According to r2SCAN, Mo_Al in chalcopyrite copper aluminum disulfide (I-42d, #122) (1 of 8 replaced) has a ΔE_sub of 3.29 eV.
At the OFR2 level, P_Si (site 5 of 8) in GeSi8C (Imm2, #44) (1 of 40 replaced) (remark: doubtful: it includes the strain energy of another functional's geometry) shows a ΔE_sub of 0.01 eV.
According to PBEsol, In substituting for Si (next to 1 Mo, 5 Pt and 2 Si) in MoPt2Si3 (Pmc21) (1 in 12) has a ΔE_sub of 1.24 eV.
According to HSE06, Cd substituting for Ga in La2GaAl5 (Amm2) (1 in 4) has a ΔE_sub of 0.79 eV.
At the r2SCAN level, Te substituting for S (site 1 of 3) in Cu3PS4 (Pmn21) (1 in 16) shows a ΔE_sub of 1.31 eV.
According to PET-OMAD-S (machine-learned potential), Cu substituting for Hg (site 4 of 4) in Hg4Zn3Te7 (Cm) (1 in 12) has a ΔE_sub of 0.30 eV.
According to r2SCAN, Mg_Sr in tetragonal SrCuO2 (1 of 8 replaced) has a ΔE_sub of 1.98 eV.
According to r2SCAN+rVV10, As_O in LiNbO2 (lithium niobite) (P63/mmc, #194) (1 of 16 replaced) has a ΔE_sub of 7.48 eV.
According to r2SCAN, In_Au in BaAuGe (P213, #198) (1 of 8 replaced) has a ΔE_sub of 0.76 eV.
According to SevenNet-l3i5 (machine-learned potential), Ag_Ru in C54 RuAl2 (1 of 8 replaced) has a ΔE_sub of 2.26 eV.
According to SevenNet-0 (machine-learned potential), Si substituting for P (site 2 of 3) in In6P3AsSb2 (Pm) (1 in 6) has a ΔE_sub of 0.89 eV.
At the mBEEF level, C_N in Ga4NP2As (Pm, #6) (1 of 4 replaced) (remark: doubtful: it includes the strain energy of another functional's geometry) shows a ΔE_sub of 1.70 eV.
According to PBEsol, Sn_Mg in MgLa2CBi (P4/mmm, #123) (1 of 6 replaced) (remark: doubtful) has a ΔE_sub of 0.40 eV.
At the r2SCAN level, Co_Pt (site 3 of 3) in Sr2CaPt4Ga3 (C222, #21) (1 of 12 replaced) shows a ΔE_sub of 2.92 eV.
At the PBEsol level, Ge substituting for Si in Mn2Ni3Si (P63/mmc) (1 in 6) shows a ΔE_sub of 0.80 eV.
According to MACE-MPA-0 (machine-learned potential), Ga_Zn in Sr2Ag3Zn (Fmmm, #69) (1 of 6 replaced) has a ΔE_sub of -0.21 eV.
According to HSE06, Co_Li (site 2 of 5) in Li4WO5 (P-1, #2) (1 of 16 replaced) (remark: doubtful: it includes the strain energy of another functional's geometry) has a ΔE_sub of 2.67 eV.
According to r2SCAN, Ga_Si in Ti4Si2CN (P-3m1, #164) (1 of 8 replaced) has a ΔE_sub of -0.06 eV.
At the r2SCAN level, Sb_Mo in MoP (molybdenum phosphide) (P3m1, #156) (1 of 18 replaced) shows a ΔE_sub of 5.54 eV.
At the HSE06 level, Bi_Sn (next to 2 S and 4 Te) in TiSn3S4Te4 (C2, #5) (1 of 6 replaced) shows a ΔE_sub of 0.18 eV.
According to r2SCAN+SOC, Pb_W in WAl12 (Im-3, #204) (1 of 4 replaced) (remark: doubtful: it includes the strain energy of another functional's geometry) has a ΔE_sub of 3.87 eV.
At the MACE-MPA-0 (machine-learned potential) level, N_C (site 1 of 2) in ordered Ge0.5Si5.5C (R3m, #160) (1 of 6 replaced) shows a ΔE_sub of -1.15 eV.
According to PBEsol, Li substituting for Co in L12 TiCo3 (Pm-3m) (1 in 24) has a ΔE_sub of 0.93 eV.
At the r2SCAN level, Te_P (site 2 of 3) in GaAlNP (Cm, #8) (1 of 9 replaced) shows a ΔE_sub of 2.40 eV.
According to r2SCAN, Ti_Zr in Ruddlesden-Popper Ba2ZrO4 (I4/mmm, #139) (1 of 5 replaced) has a ΔE_sub of 0.84 eV.
At the PET-OMat-S (machine-learned potential) level, In_Zn in Ca3ZnO (R-3m, #166) (1 of 7 replaced) shows a ΔE_sub of -0.90 eV.
At the r2SCAN level, Fe_Ta in ordered BaTa0.5Nb0.5O3 (Fm-3m, #225) (1 of 4 replaced) shows a ΔE_sub of 1.75 eV.
At the HSE06 level, Li_Ag (site 1 of 2) in Ag4Al5 (P-1, #2) (1 of 16 replaced) (remark: doubtful: it includes the strain energy of another functional's geometry) shows a ΔE_sub of -0.39 eV.
At the HSE06 level, Ge substituting for As (next to 4 In) in In6GaP4As3 (Cm) (1 in 9) shows a ΔE_sub of 1.65 eV.
According to r2SCAN+rVV10, Au substituting for Sn (site 2 of 4) in Pb2Sn4Se5Te (P3m1) (1 in 12) has a ΔE_sub of 1.34 eV.
At the HSE06 level, Ag substituting for Pb in a sheet of PbFAt (1 in 8) (remark: doubtful: it includes the strain energy of another functional's geometry) shows a ΔE_sub of 1.94 eV.
According to r2SCAN+SOC, Sc_Hf (site 1 of 2) in Hf2TiNbSi8 (Pm, #6) (1 of 4 replaced) (remark: doubtful: it includes the strain energy of another functional's geometry) has a ΔE_sub of -0.21 eV.